Calculations on Si3Ge (P-4m2) with Mg on 6.25% of the Ge sites (7.5×10²⁰ cm⁻³) (ordered alloy, periodic array of neutral dopants, at the undoped r2SCAN lattice, no spin-orbit coupling) with TASK on r2SCAN geometries (remark: not checked against measurements; its carriers are neither clearly free nor bound) yield a doping-induced conduction band edge shift (aligned at the host cores) of 0.122 eV, a Bloch spectral weight of the CB edge of 89 % and a Mg character of the CBM of 0.9 %. Calculations on W-site-doped 2H-WSe2 (P63/mmc) with an atomic ratio Zr/(W + Zr) of 4.17% (6.7×10²⁰ cm⁻³) (bulk layered crystal, periodic array of neutral dopants, at the undoped r2SCAN+rVV10 lattice, no spin-orbit coupling) with HSE06 on r2SCAN+rVV10 geometries (remark: not checked against measurements; its carriers are neither clearly free nor bound) yield a doping-induced conduction band edge shift (aligned at the host cores) of 0.049 eV, a Bloch spectral weight of the CB edge of 96 % and a Zr character of the CBM of 0.5 %. Calculations on aluminum-doped diamond (Fd-3m, 1.56% of C sites substituted, 2.8×10²¹ cm⁻³) (periodic array of neutral dopants, at the undoped r2SCAN lattice, no spin-orbit coupling) with LAK on r2SCAN geometries (remark: not checked against measurements; its carriers are neither clearly free nor bound) yield a doping-induced conduction band edge shift (aligned at the host cores) of 0.075 eV, a Bloch spectral weight of the CB edge of 93 %, an Al character of the CBM of 2.2 % and an exchange splitting of the conduction band minimum (minority minus majority spin) of 0.007 eV.